First-principles data

Q: What does WC give for MoPt4 in I4/m (-0.5% biaxial strain in the (001) plane)?
A: The theoretical band gap is 0.00 eV.

Task: estimate the DFT-r2SCAN result for orthorhombic CuIrZr4 in Cmmm (remark: without LO-TO splitting).
Answer: highest zone-center phonon 231 cm-1

Task: estimate the WC result for tetragonal KMg4SbBi2 in P4/mmm (ε_[001] = +1.6%, uniaxial).
Answer: lowest optical phonon at the zone centre (negative if imaginary) 42.67 cm⁻¹

Q: What does SCAN+rVV10 give for orthorhombic Cu5Pd3 in Cmmm (ε_[001] = +2.4%, uniaxial)?
A: The density of states within about 0.2 eV of the Fermi level is 0.369 states/eV per atom.

Q: What does DFT-HSE06 give for monoclinic BiO2 in C2/c (remark: doubtful: this method may have relaxed the cell to another structure than the given one)?
A: The theoretical band gap is 2.54 eV.
In the lab, it shows an optical gap of 2.0 eV (monoclinic, powder, UV-Vis diffuse reflectance).

Q: What does SOGGA11 give for tetragonal BaSiN2 in I-42d?
A: The lowest optical phonon at the zone centre (negative if imaginary) is 86.98 cm⁻¹, the mean electronic relative permittivity is 5.955, the long-wavelength refractive index (mean over directions) is 2.440 and the birefringence (extraordinary less ordinary index) is -0.102.

Task: estimate the vdW-DF result for rhombohedral Sc2MgO in R-3m.
Answer: volume 17.9 Å³/atom

Task: estimate the DFT-PBEsol result for rhombohedral B2Ga2Al3Sb7 in R3m.
Answer: bulk modulus 60 GPa

Q: What does DFT-PBEsol give for Ba6SiGeO2 in Imm2 (at 2 GPa)?
A: The lowest optical phonon at the zone centre (negative if imaginary) is 13.35 cm⁻¹.

Q: What does DFT-HSE06 give for SrCa3Ge2O8 in Pm?
A: The volume is 12.2 Å³/atom.

Task: estimate the DFT-r2SCAN result for orthorhombic Cu5Si in Cmmm.
Answer: volume 11.5 Å³/atom

Task: estimate the DFT-HSE06 result for cubic CdMg3S4 in P-43m (ε_[001] = -0.75%, uniaxial).
Answer: theoretical band gap 3.74 eV